Simulation summary

- (010)-oriented TaNbMo2 surface (space group No. 35), 9.2-Å-thick slab: BEEF-vdW (remark: doubtful: it includes the strain energy of another functional's geometry) surface energy γ 2.61 J/m2
- Mg2Zn3Se2Te3 (space group R3m), (11-20) surface, 4.3 Å film: DFT (LDA) (remark: doubtful: it includes the strain energy of another functional's geometry) surface energy γ 0.41 J/m2
- (010)-oriented Ni3Sn2Sb2 surface (space group No. 8), 4.0-Å-thick slab: DFT-PBEsol surface energy γ 1.02 J/m2
- (110)-oriented HfWO4 surface (space group No. 109), 9.6-Å-thick slab: DFT (LDA) (remark: doubtful: it includes the strain energy of another functional's geometry) surface energy γ 1.67 J/m2
- (100)-oriented Fe8Al2Si surface (space group No. 12), 5.0-Å-thick slab: HISS (remark: doubtful: it includes the strain energy of another functional's geometry) surface energy γ 1.52 J/m2
- (11-20)-oriented Cd2Hg2STe3 surface (space group No. 160), 6.7-Å-thick slab: PBEsol+D3(BJ) (remark: doubtful: it includes the strain energy of another functional's geometry) surface energy γ 0.49 J/m2
- (100)-oriented La2Cu2O5 surface (space group No. 55), 5.4-Å-thick slab: DFT-PBEsol surface energy γ 1.53 J/m2
- (0001)-oriented La3Co3Sb surface (space group No. 176), 8.5-Å-thick slab: DFT-r2SCAN (remark: doubtful) surface energy γ 1.13 J/m2
- (10-10)-oriented MgSn5 surface (space group No. 189), 9.8-Å-thick slab: DFT-HSE06 (remark: doubtful: it includes the strain energy of another functional's geometry) surface energy γ 0.33 J/m2
- (110)-oriented PtAg5 surface (space group No. 123), 8.0-Å-thick slab: EAM (force field) surface energy γ 1.13 J/m2
- (001)-oriented Ca2MgO3 surface (space group No. 71), 14.6-Å-thick slab: DFT-PBEsol surface energy γ 1.50 J/m2
- (110)-oriented BaIr8P4 surface (space group No. 87), 14.6-Å-thick slab: DFT-PBEsol surface energy γ 2.09 J/m2
- (110)-oriented MgSc2Zn surface (space group No. 99), 4.4-Å-thick slab: PET-OMAD-S (machine-learned potential) surface energy γ 1.04 J/m2
- (001)-oriented Ti2V3C4 surface (space group No. 12), 12.7-Å-thick slab: HISS (remark: doubtful: it includes the strain energy of another functional's geometry) surface energy γ 2.46 J/m2
- Au8Zn2Sn (space group C2/m), (001) surface, 12.8 Å film: DFT-PBEsol surface energy γ 1.08 J/m2
- MgSc4Al5 (space group P4/mmm), (101) surface, 9.3 Å film: HSEsol (remark: doubtful: it includes the strain energy of another functional's geometry) surface energy γ 1.53 J/m2